| compound | space group | case | method | remark | result |
|---|---|---|---|---|---|
| HfLaSbO6 | P312 | - | TM | - | computed minimum vertical band gap 3.670 eV |
| Zr5Ge3 | P63/mcm | Ta_Zr (15-fold site), 10% Ta doping | HSE03 | - | density of states within about 0.4 eV of the Fermi energy 0.489 states/eV per atom |
| HfZr5N6 | P-6m2 | neutral Zr-on-Hf antisite, 48-atom cell, from the pure elements | PET-OMAD-S (machine-learned potential) | - | formation energy E_f 0.0 eV |
| Cu2GeTe3 | Cc | - | HSE06 | doubtful: the average over energy may be far from the value at the Fermi level itself, and can even change the other way | density of states within about 0.4 eV of the Fermi energy 0.061 states/eV per atom |
| Ga3InSb4 | R3m | neutral In_Ga (site 6 of 6), 48-atom supercell, referenced to the pure elements | LDA | doubtful: it includes the strain energy of another functional's geometry | formation energy E_f 0.0 eV |
| TbPd2Ge2 | I4/mmm | - | r2SCAN | - | computed bandgap energy 0.0 eV |
| NiMo3 | Pm-3n | - | optB88-vdW | - | density of states within about 0.4 eV of the Fermi energy 1.089 states/eV per atom |
| La3NPBi | P21/m | neutral v_La (5-fold site), simulation box of 24 atoms | LDA | - | density of states within about 0.4 eV of the Fermi energy 0.528 states/eV per atom |
| Ga2La2Mg | - | (100)-oriented slab, approximately 8 Å thick, indexed in the ordered unit cell, with Sn on the outermost Ga sites | r2SCAN | - | density of states within about 0.2 eV of the Fermi energy 0.696 states/eV per atom |
| NdOBr (100) | P4/nmm | t_film = 4.0 Å | r2SCAN | - | largest single-site spin moment (m_max) 2.882 Bohr magnetons |
| KMg2Cd2As3 | R-3m | (11-20) surface, 6.6 Å film | HSE06 | - | mean NN distance 2.704 Å; vertical distance between the film's topmost and bottommost nuclei 5.026 Å; shortest interatomic distance 2.533 Å |
| LiSeAsS | Pm | neutral Se_S, simulation box of 48 atoms | r2SCAN | doubtful: a label or description may not fit the structure that was computed | average outward breathing displacement of the defect's nearest neighbours 0.044 Å |
| Ga2SSe2 | Cm | (010) surface, 5.6 Å film | LDA | - | E_vac − E_VBM 5.8 eV |
| AlIn3P4 | R-3m | - | r2SCAN | - | cell parameter a 3.806 Å; cell length c 37.41 Å; density 5.257 g/cm³; mean NN distance 2.667 Å; shortest interatomic distance 2.573 Å |
| V2ZnMgO6 | Amm2 | - | DD-PBE0 | - | largest single-site spin moment (m_max) 1.026 Bohr magnetons |
| Ni3RhSi2 (110) | Pmc21 | t_film = 9.6 Å | LDA | - | density of states within about 0.2 eV of the Fermi energy 0.549 states/eV per atom |
| CdTlSbCl6 (11-20) | P312 | t_film = 10.2 Å | TASK | - | computed bandgap energy 4.2 eV |
| MoTa3 | P4/nmm | - | HSE12s | - | density of states within about 0.2 eV of the Fermi energy 0.980 states/eV per atom |
| Pd9TiMg2 | P4/mmm | W_Ti, substitution level 1/4 | r2SCAN | doubtful | substitution energy E_sub 2.1 eV |
| ZnGa4As4S | R3m | (11-20) surface, 6.0 Å film | HSE06 | - | E_vac − E_VBM 5.6 eV |
| spinel VMg2O4 | - | Ag_Mg, substitution level 1/8 | PBEsol | - | density of states within about 0.4 eV of the Fermi energy 0.343 states/eV per atom; DOS spin polarization near EF 95.12 %; total spin moment ms of the cell 3 Bohr magnetons; largest single-site spin moment (m_max) 0.736 Bohr magnetons |
| Ir6Zn5Ge | Cmmm | - | PBEsol | - | B0 241 GPa |
| Cu4ScLa | P6/mmm | - | BEEF-vdW | - | density of states within about 0.4 eV of the Fermi energy 0.738 states/eV per atom |
| GaMnCuS3 | P1 | neutral Cu_S (next to 2 Cu, 1 Ga and 1 Mn), simulation box of 36 atoms | HSE06 | - | computed E_gap (HOMO-LUMO) 0.869 eV; total spin moment ms of the cell 1 Bohr magnetons; largest single-site spin moment (m_max) 4.298 Bohr magnetons |